r2SCAN+SOC predicts that Sc at the Zr position in ordered Hf$_{0.5}$Zr$_{0.5}$CuSn$_{2}$ (P4mm) (1 out of 4) (remark: doubtful: it includes the strain energy of another functional's geometry) has a substitution energy E$_{sub}$ of -0.11 eV.
PET-OMat-S (machine-learned potential) predicts that Br at the S position (site 4 of 7) in Hf$_{3}$TaS$_{7}$Se (P3m1) (1 out of 28) (remark: doubtful: it includes the strain energy of another functional's geometry) has a substitution energy E$_{sub}$ of -0.51 eV.
optB88-vdW predicts that Sn at the Ga position in LaRu$_{2}$Ga$_{2}$B (P4/mmm) (1 out of 8) (remark: doubtful: it includes the strain energy of another functional's geometry) has a substitution energy E$_{sub}$ of 0.83 eV.
GGA-PBEsol predicts that arsenic incorporated on the tellurium sublattice (As_Te) (site 1 of 2) in Zn₃SSeTe (Pm) (1 in 4) (remark: doubtful) has a substitution energy E$_{sub}$ of 0.99 eV.
PET-OMat-S (machine-learned potential) predicts that Ga at the Cu position in cuprite (Cu$_{2}$O) (1 out of 16) has a substitution energy E$_{sub}$ of -0.10 eV.
r2SCAN+D3(BJ) predicts that Br at the S position (next to 2 Sn and 1 Ti) in ordered Zr$_{0.5}$Ti$_{0.5}$SnS$_{4}$ (P2/m) (1 out of 16) has a substitution energy E$_{sub}$ of -0.67 eV.
r2SCAN meta-GGA gives Se at the S position in Zr$_{5}$Pb$_{3}$S (P6$_{3}$/mcm) (1 out of 4) a substitution energy E$_{sub}$ of 0.84 eV.
DFT-LDA predicts that Pb substituting for In in In2Bi2Te5 (P-3m1) (1 in 8) (remark: doubtful: it includes the strain energy of another functional's geometry) has a substitution energy E$_{sub}$ of 0.06 eV.
r2SCAN+rVV10 predicts that Sb at the Cr position in Ta$_{2}$Cr (I4/mmm) (1 out of 9) has a substitution energy E$_{sub}$ of 0.28 eV.
PET-MAD-S 1.6 (machine-learned potential) gives As at the Se position (site 3 of 3) in ordered TaSe$_{1.5}$Te$_{0.5}$ (P$\bar{6}$m2) (1 out of 18) (remark: doubtful: it includes the strain energy of another functional's geometry) a substitution energy E$_{sub}$ of 1.54 eV.
PET-OMat-S (machine-learned potential) predicts that Mo at the Cr position (site 2 of 2) in Cr$_{4}$AuGeC$_{2}$ (P$\bar{6}$m2) (1 out of 16) has a substitution energy E$_{sub}$ of 0.08 eV.
HSE06 hybrid DFT predicts that Se at the Te position (site 2 of 2) in Y$_{3}$SnTe$_{2}$ (C2/c) (1 out of 12) has a substitution energy E$_{sub}$ of -0.64 eV.
r2SCAN+rVV10 gives Ge at the Ga position in NbAgGa$_{2}$ (P4/mmm) (1 out of 16) a substitution energy E$_{sub}$ of 0.54 eV.
r2SCAN meta-GGA gives C at the As position (site 6 of 6) in ordered GaP$_{0.25}$As$_{0.75}$ (Cm) (1 out of 12) a substitution energy E$_{sub}$ of 2.74 eV.
optB86b-vdW predicts that Sn at the Ga position (12-fold site) in IrGa$_{2}$ (P$\bar{6}$2m) (1 out of 18) (remark: doubtful: it includes the strain energy of another functional's geometry) has a substitution energy E$_{sub}$ of 0.83 eV.
rVV10 predicts that Pb substituting for Ga (site 5 of 7) in Ga7AlTe4Se4 (P3m1) (1 in 21) has a substitution energy E$_{sub}$ of 1.42 eV.